Calculations on a Ga atom (neighbours O at 1.84, 1.86, 1.90 and 1.93 Å; nearest metal Ga at 2.84 Å; 2.55 Å from the defect) at an O vacancy (charge +2; the missing O was bonded to 3 Ga; nearest metals Ga at 2.3 Å, Ga at 2.3 Å, Ga at 2.5 Å, Ga at 3.1 Å and Ga at 3.1 Å) in Ga2O3 in the amorphous state with HSE06 ΔSCF on r²SCAN geometries (remark: not checked against measurements; a learned potential made the glass; without the cell's charged background, about 0.2 eV higher per unit of positive charge) yield a core-level Ga 2p binding-energy shift (relative to its element's mean in the defect-free film) of 0.70 eV.